Relaxed structures from a DFT study of the aqueous cleavage of the In-O bond of In(OH)2(H2O)-OIn(OH)2(H2O) (a cluster model of In2O3) by H2PO4⁻; 3 further explicit waters

They can include metastable forms and fragments. Learned potentials proposed many of the starting structures.

An intermediate (16 H, 2 In, 14 O and 1 P atoms, charge -1, singlet), relaxed in B3LYP-D4 in a continuum of water:
33
pbc="F F F"
O 0.53 0.568 2.94
In 1.306 -1.121 1.686
O 2.259 0.437 0.37
O 3.029 -1.508 2.765
O -0.673 -1.06 0.914
In -1.445 0.647 -0.256
O -2.151 2.437 -1.52
O -0.746 1.962 1.274
O -3.476 0.362 0.173
O 0.256 0.269 -3.876
P 0.18 -0.295 -2.459
O -1.29 -0.669 -2.065
O 1.14 -1.474 -2.266
O 0.493 0.845 -1.395
O 0.43 -2.81 3.012
O 1.716 -2.52 -0.022
O -1.333 2.359 -4.047
H -0.01 1.2 2.296
H 2.397 1.273 0.842
H 3.754 -0.989 2.387
H -0.856 -1.87 0.415
H -1.872 2.405 -2.486
H -1.494 2.425 1.678
H 1.589 0.641 -0.386
H -3.561 -0.346 0.83
H 2.654 -2.764 -0.078
H 1.242 1.102 3.326
H 0.877 -2.912 3.869
H -3.119 2.498 -1.526
H -0.512 -2.689 3.219
H 1.474 -2.083 -0.933
H -2.062 2.125 -4.642
H -0.726 1.553 -4.04

An intermediate (16 H, 2 In, 14 O and 1 P atoms, charge -1, singlet), relaxed in B3LYP-D4 in a continuum of water:
33
pbc="F F F"
O 1.411 0.91 2.682
In 1.111 -1.123 2.09
O -2.408 -0.875 -0.923
O 1.193 -2.307 3.79
O -0.92 -0.556 1.711
In -1.373 0.877 0.135
O -1.875 2.204 -1.63
O -0.036 2.347 1.183
O -3.141 1.637 0.933
O 0.657 -0.403 -3.331
P 0.749 -0.796 -1.871
O -0.135 -2.008 -1.515
O 2.27 -1.176 -1.582
O 0.416 0.384 -0.919
O 0.441 -2.969 0.856
O 2.845 -1.261 0.897
O -0.318 2.012 -3.749
H 2.349 1.146 2.624
H -1.628 -1.439 -1.231
H 1.424 -1.757 4.553
H -1.48 -1.342 1.616
H -2.011 3.138 -1.408
H 0.592 1.807 1.82
H -2.891 -0.615 -1.724
H -3.26 1.273 1.822
H 3.416 -0.501 1.087
H -0.544 2.95 1.748
H 1.159 -3.612 0.749
H -1.252 2.179 -2.421
H 0.213 -2.653 -0.078
H 2.509 -1.216 -0.575
H 0.094 1.106 -3.616
H 0.423 2.637 -3.726

The products' complex (16 H, 2 In, 14 O and 1 P atoms, charge -1, singlet), relaxed in B3LYP-D4 in a continuum of water:
33
pbc="F F F"
O 1.833 0.826 2.228
In 1.912 -1.115 0.978
O 2.723 0.22 -0.424
O 3.168 -1.811 2.482
O -0.182 -1.325 1.723
In -1.021 1.561 -0.367
O -3.018 0.414 0.083
O 1.099 2.185 -0.835
O -1.743 3.498 -0.196
O -1.928 -1.131 -2.719
P -1.071 -1.5 -1.522
O -0.041 -2.621 -1.973
O -1.869 -1.993 -0.306
O -0.205 -0.288 -1.058
O 1.688 -2.899 -0.16
O -1.945 1.52 -2.527
O -0.619 1.268 1.714
H 1.94 0.624 3.171
H 1.762 1.417 -0.662
H 3.337 -2.754 2.334
H -3.304 0.605 0.99
H -2.762 -0.553 0.075
H 1.403 2.94 -0.307
H -2.218 3.738 -1.005
H 2.547 -3.153 -0.531
H 0.698 -2.777 -1.25
H -1.353 1.927 -3.179
H -0.799 -1.684 1.021
H -0.502 -0.38 1.854
H 2.791 -0.229 -1.28
H -1.976 0.54 -2.755
H -1.219 1.773 2.282
H 0.874 1.156 2.12

The reactants' complex (16 H, 2 In, 14 O and 1 P atoms, charge -1, singlet), relaxed in B3LYP-D4 in a continuum of water:
33
pbc="F F F"
O 1.596 1.629 2.238
In 2.018 -0.012 0.918
O 1.913 1.078 -0.882
O 3.759 -0.767 1.733
O 0.032 -0.674 1.37
In -1.685 0.425 0.679
O -0.697 1.447 -1
O -0.868 2.094 1.93
O -3.513 1.313 0.285
O 0.185 -1.753 -4.54
P 0.16 -0.958 -3.258
O 0.01 -1.846 -1.991
O 1.629 -0.276 -3.141
O -0.882 0.165 -3.228
O -2.054 -1.43 -0.543
O 1.981 -1.944 -0.324
O -2.673 -0.614 2.517
H 2.146 2.396 2.022
H 1.763 0.252 -2.296
H 4.066 -0.164 2.427
H -0.067 -1.617 1.169
H 2.466 1.874 -0.867
H 0.158 1.952 2.092
H 1.225 -1.921 -1.008
H -3.323 -0.06 2.98
H 0.305 1.426 -0.916
H -1.283 2.151 2.804
H -4.227 0.763 0.641
H -2.818 -1.329 -1.133
H -1.243 -1.609 -1.154
H 2.798 -2.078 -0.829
H -2.023 -0.874 3.192
H -0.853 0.96 -1.885
